Computed values

We ran r²SCAN on SrRh4P3 (P4/mmm) and found that its mass density is 7.38 g/cm^3, its energy relative to the most stable decomposition products is 21 meV atom⁻¹, its cohesive energy is 5.20 eV atom⁻¹ and its DOS at E_F is 0.31 per eV per atom.

We ran r²SCAN on MnPt5P (manganese platinum phosphide) (P4/mmm) and found that its mass density is 16.63 g/cm^3, its energy relative to the most stable decomposition products is -41 meV atom⁻¹, its cohesive energy is 5.55 eV atom⁻¹ and its DOS at E_F is 0.40 per eV per atom.

We ran r²SCAN on Ni3Cu (R-3m) and found that its magnetic moment per atom is 0.4 Bohr magnetons per atom.

We ran r²SCAN on SrNi3Pd2Sb3 (strontium nickel palladium antimonide) (Cmcm) and found that its mass density is 8.10 g/cm^3, its energy relative to the most stable decomposition products is 54 meV atom⁻¹, its cohesive energy is 3.97 eV atom⁻¹ and its DOS at E_F is 0.43 per eV per atom.

We ran r²SCAN on RbTl2AlF6 (rubidium thallium aluminum fluoride) (Fm-3m) and found that its cell volume per atom is 17 A^3/atom.

We ran r²SCAN+rVV10 on Cs3Tl2Cl5 (cesium thallium chloride) (P-1) and found that its cell volume per atom is 32 A^3/atom.

We ran r²SCAN+U on Ra2VSi2O7Br (P4bm) and found that its cell volume per atom is 16 A^3/atom.

We ran PBEsol+DMFT at 600 K with a fixed double counting, paramagnetic on spinel Fe2CoO4 (double counting: fixed, kelvin: 600) and found that its largest dynamically screened local magnetic moment along a single axis in the paramagnetic phase (DMFT) is 4.1 μB and its largest DMFT instantaneous local moment m_inst along the spin quantisation axis is 4.20 μB.

When GaRuO4 (gallium ruthenium oxide) (Cmmm) is calculated with r²SCAN, the formation energy is -1.4 eV atom⁻¹.

When Ta3C2 (tantalum carbide) (P6_3/mmc) is calculated with r²SCAN, the cell volume per atom is 13 A^3/atom.

When Fe5CoB2 (iron cobalt boride) (C2/m) is calculated with r²SCAN, the formation energy is -0.2 eV atom⁻¹.

When Pb2MgTeO6 (R-3) is calculated with HSE, the magnetic moment per atom is 0.0 Bohr magnetons per atom.